monoclinic Nb₆C₅ was studied in r²SCAN, where its Drude plasma energy equals 3.7 eV, its rms Fermi velocity equals 0.42 ×10⁶ m/s, its spin-summed density of states at the Fermi energy equals 0.37 per eV per atom, its λ equals 0.54, its transport e-ph coupling strength (λ_tr) equals 0.52 and its median phonon energy weighted by α_tr²F(ω)/ω equals 28 meV.